Computed values

Formula & Case & Functional & Remark & Result \\
\hline
intermediate in the aqueous cleavage of the Si-O bond of Si(CH=CH2)(CH3)2-OSiH3 (a cluster model of a silylated oxide or low-k film) by HF & 3 further explicit waters, etchant at 1 mol/L, associative path; at this point: adduct & B3LYP-D4/C-PCM & - & Si–O_LG distance (LG: leaving group) 1.827 angstrom; Si-F bond length (entering group) 1.947 angstrom; angle between the newly bound group and the leaving group at the reaction center 172 ° \\
the product complex of the gas-phase ligand exchange Si(CH3)(OCH3)3 + Al(CH3)3 → Si(CH3)2(OCH3)2 + Al(CH3O)(CH3)2 & singlet & ωB97X-D3(BJ) & - & silicon–oxygen distance for the bond that the reaction cleaves 2.95 angstrom; Mayer bond order of the Si–O bond broken in the reaction 0.04; aluminum–carbon distance for the bond that the reaction cleaves 4.00 angstrom; Mayer bond order of the Al–C bond broken in the reaction 0.00; silicon–carbon distance for the bond that the reaction forms 1.84 angstrom; Si-C Mayer bond order (bond formed by the reaction) 1.23 \\
the fourth intermediate in the aqueous cleavage of the Si-O bond of Si(NH2)(OH)2-OSiH3 (a cluster model of silicon oxynitride) by H3PO4 with H3O⁺ & 3 further explicit waters, etchant at 1 mol/L, its parts already together, associative path; at this point: adduct & B3LYP-D4/C-PCM & - & Si–O_LG distance (LG: leaving group) 1.652 angstrom \\
first intermediate in the aqueous cleavage of the Si-O bond of SiF3-OTi(OH)3 (a cluster model of a silicate of Ti) by F⁻ & 3 further explicit waters, etchant at 1 mol/L, associative path; at this point: adduct & B3LYP-D4/C-PCM & - & Si–O_LG distance (LG: leaving group) 1.637 angstrom \\
first transition state in the aqueous cleavage of the Si-O bond of Si(CH3)(OH)2-OH (a cluster model of a low-k organosilicate) by OH⁻ & 3 further explicit waters, etchant at 1 mol/L, associative path; at this point: Si-O forms & B3LYP-D4/C-PCM & - & Si–O_LG distance (LG: leaving group) 1.672 angstrom; imaginary-mode frequency νi (magnitude) 167 1/cm; forming Si–O bond distance 2.386 angstrom; bond angle between the attacking and departing groups 80 ° \\
the first transition state in the aqueous cleavage of the Si-O bond of Si(OH)3-OAl(OH)2(H2O) (a cluster model of a silicate of Al) by HF & 3 further explicit waters, etchant at 1 mol/L, associative path; at this point: Si-F forms & B3LYP-D4/C-PCM & - & Si–O_LG distance (LG: leaving group) 1.614 angstrom; imaginary-mode frequency νi (magnitude) 140 1/cm; forming Si–F bond distance 2.056 angstrom; bond angle between the attacking and departing groups 88 ° \\
first intermediate in the cleavage of the Si–O bond of the SiO2 cluster model SiF3-OSi(OH)3 by H3PO4 in aqueous solution & 4 further explicit waters, etchant at 1 mol/L, associative path; at this point: adduct & B3LYP-D4/C-PCM & - & Si–O_LG distance (LG: leaving group) 1.653 angstrom \\
the third transition state in the aqueous cleavage of the Si-O bond of Si(OH)2F-OSi(OH)3 (a cluster model of SiO2) by H3PO4 & no further explicit waters, etchant at 1 mol/L, associative path; at this point: Si-O breaks & B3LYP-D4/C-PCM & - & Si–O_LG distance (LG: leaving group) 2.248 angstrom; imaginary-mode frequency νi (magnitude) 102 1/cm \\
fourth transition state in the aqueous cleavage of the Si-O bond of Si(OH)F2-OSi(OH)3 (a cluster model of SiO2) by F⁻ with NH4⁺ & 3 further explicit waters, etchant at 1 mol/L, its parts already together, associative path; at this point: Si-O breaks & B3LYP-D4/C-PCM & - & Si–O_LG distance (LG: leaving group) 2.147 angstrom; imaginary-mode frequency νi (magnitude) 32 1/cm \\
second intermediate in the cleavage of the Si–O bond of the SiO2 cluster model SiF3-OSi(OH)3 by HF2⁻ in aqueous solution & 2 further explicit waters, etchant at 1 mol/L, associative path; at this point: adduct & B3LYP-D4/C-PCM & - & Si–O_LG distance (LG: leaving group) 1.746 angstrom \\
first transition state in the aqueous cleavage of the Si-O bond of SiF-O at a corner of the cube Si8O12, whose other corners bear H (a cluster model of SiO2) by HF2⁻ & 3 further explicit waters, etchant at 1 mol/L, associative path; at this point: Si-F forms & B3LYP-D4/C-PCM & - & Si–O_LG distance (LG: leaving group) 1.625 angstrom; imaginary-mode frequency νi (magnitude) 144 1/cm; forming Si–F bond distance 2.133 angstrom; bond angle between the attacking and departing groups 82 ° \\
the second transition state in the aqueous cleavage of the Si-O bond of Si(OH)3-OH by OH⁻ & 2 further explicit waters, etchant at 1 mol/L, associative path; at this point: Si-O breaks & B3LYP-D4/C-PCM & - & Si–O_LG distance (LG: leaving group) 2.354 angstrom; imaginary-mode frequency νi (magnitude) 201 1/cm \\
2nd intermediate of Si-O scission in SiO2 wet etching (etchant HF, water solvent, cluster model SiF3-OSiH3) & 1 further explicit water, etchant at 1 mol/L, associative path; at this point: adduct & B3LYP-D4/C-PCM & a structure keeps a stray imaginary mode & Si–O_LG distance (LG: leaving group) 1.853 angstrom \\
protolytic elimination of HBr from SiBr(OH)3 + H2O to form Si(OH)4 in the gas phase & - & ωB97X-D3(BJ) & - & interatomic distance R(Si-O) of the newly created bond in the first product 1.64 angstrom; Mayer bond index for the Si-O bond formed in the first product 1.25; charge on Si in the first product from Hirshfeld population analysis 0.57 e; distance between the newly bonded H and Br atoms in the second product 1.42 angstrom; MBO of the newly formed H–Br bond in product 2 0.99 \\
second saddle point along the aqueous acid-hydrolysis pathway for Si-O bond scission in Si(OH)3-OSi(OSiH3)3 by H3O⁺ (SiO2 cluster model) & 3 further explicit waters, etchant at 1 mol/L, associative path; at this point: Si-O breaks and H transfer & B3LYP-D4/C-PCM & - & Si–O_LG distance (LG: leaving group) 2.119 angstrom; imaginary-mode frequency νi (magnitude) 313 1/cm \\
the first intermediate in the aqueous cleavage of the Si-O bond of Si(NH2)2(OH)-OSiH3 (a cluster model of silicon oxynitride) by two HF & 3 further explicit waters, etchant at 1 mol/L, its parts already together, associative path; at this point: adduct & B3LYP-D4/C-PCM & - & Si–O_LG distance (LG: leaving group) 1.668 angstrom; Si-F bond length (entering group) 1.718 angstrom; angle between the newly bound group and the leaving group at the reaction center 93 ° \\
first transition structure for scission of the Si-O bond of Si(OSiH3)(OH)2-OSiH3, a molecular model of SiO2, by the F⁻ ion in water & no further explicit waters, etchant at 1 mol/L, associative path; at this point: Si-F forms & B3LYP-D4/C-PCM & - & Si–O_LG distance (LG: leaving group) 1.641 angstrom; imaginary-mode frequency νi (magnitude) 121 1/cm; forming Si–F bond distance 2.367 angstrom; bond angle between the attacking and departing groups 79 ° \\
first intermediate in the aqueous cleavage of the Si-O bond of SiF3-OSi(OSiH3)3 (a cluster model of SiO2) by water (helped by H3PO4) & 3 further explicit waters, etchant at 1 mol/L, associative path; at this point: adduct & B3LYP-D4/C-PCM & - & Si–O_LG distance (LG: leaving group) 1.639 angstrom \\
second intermediate in the aqueous cleavage of the Si-O bond of Si(OH)2-O in the ring Si(OH)2O(SiH2O)3 (a cluster model of SiO2) by HF2⁻ with NH4⁺ & 3 further explicit waters, etchant at 1 mol/L, its parts already together, associative path; at this point: adduct & B3LYP-D4/C-PCM & - & Si–O_LG distance (LG: leaving group) 2.006 angstrom; Si-F bond length (entering group) 1.678 angstrom; angle between the newly bound group and the leaving group at the reaction center 176 ° \\
first transition state in the aqueous cleavage of the Si-O bond of Si(NH2)2(OH)-OSiH3 (a cluster model of silicon oxynitride) by H2F3⁻ & 3 further explicit waters, etchant at 1 mol/L, associative path; at this point: Si-F forms & B3LYP-D4/C-PCM & - & Si–O_LG distance (LG: leaving group) 1.643 angstrom; imaginary-mode frequency νi (magnitude) 122 1/cm; forming Si–F bond distance 2.410 angstrom; bond angle between the attacking and departing groups 177 ° \\
the second intermediate in the aqueous cleavage of the Si-O bond of Si(OH)3-OH by HF & 4 further explicit waters, etchant at 1 mol/L, associative path; at this point: adduct & B3LYP-D4/C-PCM & - & Si–O_LG distance (LG: leaving group) 1.851 angstrom; Si-F bond length (entering group) 1.713 angstrom; angle between the newly bound group and the leaving group at the reaction center 179 ° \\
Si(OH)3–OSi(OH)2F molecule in water & prior to attack on the bond marked by the dash & B3LYP-D4/C-PCM & - & Si–O_LG distance (LG: leaving group) 1.629 angstrom \\
second transition state in the aqueous cleavage of the Si-O bond of Si(CH3)2(OH)-OSi(OH)3 (a cluster model of a low-k organosilicate) by two HF & 3 further explicit waters, etchant at 1 mol/L, its parts already together, associative path; at this point: Si-O breaks and 2 H transfers & B3LYP-D4/C-PCM & - & Si–O_LG distance (LG: leaving group) 1.968 angstrom; imaginary-mode frequency νi (magnitude) 570 1/cm \\